We ran r2SCAN meta-GGA on Fe6GaSi (P4/mmm) and found that its log moment slope with log volume is 0.70 and its hydrostatic bulk modulus is 170 GPa.